First-principles data

DFT-r2SCAN run on PrCoGe2 (Cmcm), (001) slab finished: work function = 3.97 eV
r2SCAN+rVV10 run on BaMgI4 (I41/a), (112) slab finished: surface energy = 0.24 J/m²
DFT-HSE06 run on Na5VWS8 (P-4) finished: computed least direct gap = 2.12 eV
DFT-r2SCAN run on MoFeP (P-62m) finished: volume = 12.2 Å³ per atom